Simulation summary

* α-Al2O3 (R-3c, rhombohedral), Mo_Al, charge +1, spin 1, about C1 symmetry, nucleus: Al with 6 O at 1.85 to 1.97 Å, 3.27 Å from the atom with the most spin: PBEsol on HSE06 geometries (remark: the isotropic part lacks core polarization) isotropic ²⁷Al hyperfine coupling a 9.01 MHz, axial ²⁷Al hyperfine coupling b (A∥ = a + 2b) 0.87 MHz
* wurtzite AlN, B_Al-Ga_Al, charge +1, spin 1/2, about C1 symmetry, nucleus: Al with 4 N at 1.86 to 1.88 Å, 1.88 Å from the atom with the most spin, the lower in isotropic coupling's size of 2 such: PBEsol on HSE06 geometries (remark: the isotropic part lacks core polarization) isotropic ²⁷Al hyperfine coupling a -23.9 MHz, axial ²⁷Al hyperfine coupling b (A∥ = a + 2b) 0.92 MHz